Q: What does r²SCAN with half a core hole give for the O atom (of those within 4 Å) whose 1s level changes most at an O vacancy (charge +2) in non-crystalline In–Ga–Zn oxide with [In]:[Ga]:[Zn] = 1:4:1 (remark: such values missed their lab check; a learned potential made the glass; most sites include a lasting rearrangement of the glass)?
A: The onset of the O K-edge absorption (where the cross-section reaches 0.25 Mb, with 1 eV broadening, calibrated to ZnO's measured peak, mean over the 3 sites where it's bonded to 1 Ga and 2 Zn) is 532.05 eV, the onset of the O K-edge absorption (where the cross-section reaches 0.25 Mb, with 1 eV broadening, calibrated to ZnO's measured peak, mean over the 3 sites where it's bonded to 2 In and 2 Ga) is 531.89 eV, the onset of the O K-edge absorption (where the cross-section reaches 0.25 Mb, with 1 eV broadening, calibrated to ZnO's measured peak, mean over the 5 sites where it's bonded to 1 In and 2 Ga) is 531.85 eV, the onset of the O K-edge absorption (where the cross-section reaches 0.25 Mb, with 1 eV broadening, calibrated to ZnO's measured peak, mean over the 3 sites where it's bonded to 1 In, 1 Ga and 1 Zn) is 531.62 eV, the centroid of the O K-edge absorption (over 528 to 548 eV, with 1 eV broadening, calibrated to ZnO's measured peak, mean over 34 sites) is 539.00 eV and the centroid of the O K-edge absorption (over 528 to 548 eV, with 1 eV broadening, calibrated to ZnO's measured peak, lowest of 34 sites) is 538.14 eV.

Task: estimate the DD-PBE0 on HSE06 geometries result for the (Au_Si–Se_Si) defect complex in elemental silicon-I (charge +1, spin 1, about C3v symmetry, nucleus: Se with 3 Si at 2.42 to 2.43 Å and 1 Au at 2.74 Å, part of the defect, 2.74 Å from the atom with the most spin) (remark: the ground state is unsure).
Answer: net spin on the atom (in its Voronoi cell) 0.018 electrons

Task: estimate the DD-PBE0 on HSE06 geometries result for the (Al_Si–N_O) defect complex in orthorhombic disilicon dinitride oxide in Cmc2_1 (charge 0, spin 1, about C1 symmetry, nucleus: Si with 4 N at 1.69 to 1.75 Å, 1.75 Å from the atom with the most spin).
Answer: net spin on the atom (in its Voronoi cell) -0.005 electrons

Q: What does PBEsol on r²SCAN geometries give for Ir in solid solution in hexagonal osmium in P6_3/mmc (remark: the same calculation in r2SCAN missed its lab check on differences between solutes)?
A: The equilibrium activation energy of diffusion by vacancies, from its most stable site is 6.58 eV.

Q: What does LAK on r²SCAN geometries give for an O atom (bonded to 2 Ga and 1 Zn; 2.55 Å from the defect) at interstitial H (charge +1; as a hydroxyl; nearest metals Ga at 2.5 Å, Ga at 2.5 Å, Ga at 2.8 Å, Zn at 3.1 Å and Zn at 3.3 Å) in amorphous Ga-Zn oxide (Ga:Zn = 5:1) (remark: such values missed their lab check; a learned potential made the glass)?
A: The quadrupole coupling C_Q of ¹⁷O is 5.28 MHz.

Q: What does r²SCAN+rVV10 give for the reaction Ni* + Hhfac(g) → Ni(hfac)* + 0.5 H2(g) at the added Ni atom (originally bonded to 3 Ni) on adatom on Ni(111) (1.30 nm² slab cell) (remark: not checked against measurements)?
A: The reaction energy of the ligand's uptake is -2.43 eV.

Task: estimate the r²SCAN+rVV10 result for an isolated F adatom on Pt(100).
Answer: distance to the nearest Pt atom (at its lowest site) 2.11 Å, height above the clean surface's outermost atom (at its lowest site) 1.54 Å, Bader charge (at its lowest site) -0.59 e and magnitude of its Hirshfeld spin moment (at its lowest site) 0.00 μB

Task: estimate the r²SCAN result for B diffusion along the Σ3 (110) twist grain boundary in bcc Mo (remark: this method missed its lab check).
Answer: activation energy including any defect formation (along [1-12]) 1.68 eV, activation energy including any defect formation (along [1-1-1]) 1.93 eV, activation energy in the easiest direction minus the bulk's 0.40 eV and activation energy in the easiest direction minus the bulk's, plus the segregation energy -0.87 eV